{"compound": "PbMgO2", "system": "two-dimensional structure", "method": "GGA-PBEsol", "electron affinity χ [eV]": 2.12}
{"compound": "PbPSe3", "system": "sheet, on the lattice of PbPTe3", "method": "GGA-PBEsol", "electron affinity χ [eV]": 4.73}
{"compound": "Sb2SeTe2", "system": "sheet, +2% uniaxial strain along a shortest lattice vector", "method": "r²SCAN", "electron affinity χ [eV]": 4.49}
{"compound": "ScSbSe2Te", "system": "two-dimensional structure, in-plane strain: +2%, biaxial", "method": "LDA", "remark": "doubtful", "electron affinity χ [eV]": 4.43}
{"compound": "GeSe", "system": "sheet, +2% biaxial strain in its plane", "method": "LDA", "electron affinity χ [eV]": 3.75}
{"compound": "Ga3P2N", "system": "two-dimensional structure", "method": "HSE03", "electron affinity χ [eV]": 3.15}
{"compound": "ordered WS1.5Se0.5", "system": "two-dimensional structure, εxx = +3%, other strain components zero, x ∥ shortest lattice vector", "method": "GGA-PBE", "remark": "doubtful", "electron affinity χ [eV]": 3.63}
{"compound": "InGaS2", "system": "sheet", "method": "PBEsol+D3(BJ)", "remark": "doubtful", "electron affinity χ [eV]": 3.79}
{"compound": "MoS2", "system": "two-dimensional structure", "method": "BLYP", "electron affinity χ [eV]": 3.89}
{"compound": "Sc2SeTe2", "system": "sheet", "method": "GGA-PBE", "remark": "doubtful", "electron affinity χ [eV]": 4.68}
{"compound": "ordered HfS0.5Se1.5", "system": "two-dimensional structure", "method": "rSCAN", "electron affinity χ [eV]": 5.03}
{"compound": "GeS", "system": "two-dimensional structure, in-plane strain: +1%, biaxial", "method": "HSE06@PBE", "electron affinity χ [eV]": 3.07}